Simulation summary

BaAlSiF (P4/nmm), (100) surface, 4.2 Å film by HSE -> calculated bandgap 1.1 eV
GeIn<sub>2</sub>P<sub>4</sub>Sn (No. 42), neutral phosphorus vacancy (site 1 of 2), supercell of 32 atoms by GGA-PBEsol -> electronic DOS in a window of about ±0.4 eV centered on the Fermi energy 0.178 states/eV per atom